Calculated properties

With r²SCAN+rVV10, we obtain for Ba2LuS3Br (P4/nmm) an occupied S 3p band center relative to the valence band maximum of -1.48 eV, a 4p-projected electron count per Br site in the occupied bands of 5.7 and an occupied Br 4p band center relative to the valence band maximum of -2.70 eV.
With r²SCAN+rVV10, we obtain for trigonal RbSrInBr6 (P-31c, trigonal) an occupied Br 4p band center relative to the valence band maximum of -0.89 eV.
With r²SCAN+rVV10, we obtain for Ba2Cu2ThSe5 (C2/m) an occupied Th 5f band center relative to the valence band maximum of -1.83 eV, a 4p-projected electron count per Se site in the occupied bands of 5.0 and an occupied Se 4p band center relative to the valence band maximum of -2.79 eV.
Calculations on monoclinic Tl2ZnI4 (P2_1, monoclinic) with r²SCAN+rVV10 yield an occupied I 5p band center relative to the valence band maximum of -1.44 eV.
With r2SCAN, we obtain for monoclinic Na2Cu2US4 (C2/m, monoclinic) an occupied S 3p band center relative to the valence band maximum of -3.92 eV.
Calculations on monoclinic K2LaInBr6 (P2_1/c, monoclinic) with r²SCAN+rVV10 yield an occupied In 5s band center relative to the valence band maximum of -2.21 eV, a 5p-projected electron count per In site in the occupied bands of 0.9, a 4p-projected electron count per Br site in the occupied bands of 5.5 and an occupied Br 4p band center relative to the valence band maximum of -2.24 eV.
With r²SCAN+rVV10, we obtain for monoclinic CaGd2Te4 (P2/m, monoclinic) an occupied Te 5p band center relative to the valence band maximum of -1.92 eV.
Calculations on trigonal CsErMnCl6 (P312, trigonal) with r²SCAN+U+rVV10 yield an occupied Cl 3p band center relative to the valence band maximum of -2.03 eV.
Calculations on Ag3SbSe4 (Pmn21) with r²SCAN+rVV10 yield an occupied Se 4p band center relative to the valence band maximum of -2.91 eV.
With r²SCAN+rVV10, we obtain for monoclinic TlCd2InCl6 (C2/c, monoclinic) an occupied In 5s band center relative to the valence band maximum of -1.92 eV, a 5p-projected electron count per In site in the occupied bands of 0.9, a 3p-projected electron count per Cl site in the occupied bands of 5.6 and an occupied Cl 3p band center relative to the valence band maximum of -2.62 eV.
Calculations on Cu2Ga2Se3S (C2) with r2SCAN yield an occupied Se 4p band center relative to the valence band maximum of -3.85 eV, a 3p-projected electron count per S site in the occupied bands of 4.7 and an occupied S 3p band center relative to the valence band maximum of -4.49 eV.
With r²SCAN+rVV10, we obtain for Ba3Sn2As4 (C2/c) an occupied As 4s band center relative to the valence band maximum of -9.75 eV, a 4p-projected electron count per As site in the occupied bands of 4.4 and an occupied As 4p band center relative to the valence band maximum of -1.55 eV.
Calculations on Rb2Ag2ZrSe3S (P1) with r²SCAN+rVV10 yield an occupied Se 4p band center relative to the valence band maximum of -2.03 eV, a 3p-projected electron count per S site in the occupied bands of 4.8 and an occupied S 3p band center relative to the valence band maximum of -2.39 eV.
With r2SCAN, we obtain for ScAsS (Pnma) an occupied S 3p band center relative to the valence band maximum of -3.30 eV.
Calculations on orthorhombic Rb2Ce2Se5 (Cmce, orthorhombic) with r²SCAN+rVV10 yield an occupied Se 4p band center relative to the valence band maximum of -1.86 eV.
Calculations on orthorhombic CsHo3Te5 (Pnma, orthorhombic) with r²SCAN+rVV10 yield an occupied Te 5p band center relative to the valence band maximum of -1.95 eV.